First-principles data

amorphous InGaZnO4 cooled from the melt at 270 K/ps, O atom (neighbours Zn at 1.98 Å (which has 5 O), In at 2.05 Å (4 O), In at 2.13 Å (5 O); 2.74 Å from the defect) at interstitial H (charge -1; as H on metal; nearest metals Zn at 1.7 Å, In at 1.9 Å, Ga at 2.9 Å, In at 3.1 Å and Ga at 3.5 Å)
functional: r2SCAN meta-GGA
remark: such values missed their lab check; a learned potential made the glass; usually not the lowest form at this charge; includes a lasting rearrangement of the glass
¹⁷O QCC (C_Q): 5.73 MHz
asymmetry η_Q of the quadrupole coupling tensor: 0.67